Computed values

* orthorhombic In₂GaAsSb₂ in Imm2, (010)-oriented surface, 13.5 Å thick: revPBE+D3 ionization potential 4.21 eV